Task: estimate the PBEsol result for PbTiO3 (space group P4mm) (at 4 GPa).
Answer: ΔV/V -4.522 %